Computed values

DFT (PBE) predicts that a neutral Ga vacancy (site 3 of 4) in InGa4P4Sb in Cm (30-atom cell) has a mean outward shift of the defect site's first shell of neighbours of -0.032 Å and a largest shift of a host atom of 0.196 Å. PBE+D3(BJ) predicts that a neutral Mo-on-Zr antisite (site 2 of 2) in ZrMoS3Te in P3m1 (36-atom cell) has a mean outward shift of the defect site's first shell of neighbours of -0.130 Å and a largest shift of a host atom of 0.147 Å. DFT (PBE) predicts that a neutral C vacancy in SiC in I-4m2 (under -1.2% of biaxial strain in the (001) plane, 32-atom cell) has a mean outward shift of the defect site's first shell of neighbours of -0.070 Å and a largest shift of a host atom of 0.237 Å. DFT (PBEsol) predicts that the Al_Co^0 defect in rhombohedral CoAl (cobalt monoaluminide) in R-3m, #166 (32-atom host supercell) has a mean outward shift of the defect site's first shell of neighbours of 0.041 Å and a largest shift of a host atom of 0.112 Å. DFT (PBE) predicts that the V_Ir^0 defect (site 1 of 2) in monoclinic RhIr3O8 in P2/m, #10 (24-atom host supercell) has a mean outward shift of the defect site's first shell of neighbours of 0.127 Å and a largest shift of a host atom of 0.170 Å. DFT (r2SCAN) gives a neutral Nb-on-Hf antisite in HfTaNbC3 in Imm2 (30-atom cell) a mean outward shift of the defect site's first shell of neighbours of -0.013 Å and a largest shift of a host atom of 0.028 Å. DFT (PBE) predicts that the V_N^0 defect (next to 3 Ta and 3 W) in hexagonal TaW2N3 in P-6m2, #187 (24-atom host supercell) has a mean outward shift of the defect site's first shell of neighbours of -0.019 Å and a largest shift of a host atom of 0.068 Å. rVV10 predicts that a neutral Cl vacancy (site 1 of 2) in Ru2Cl3Br3 in Amm2 (32-atom cell) has a mean outward shift of the defect site's first shell of neighbours of 0.079 Å and a largest shift of a host atom of 0.167 Å.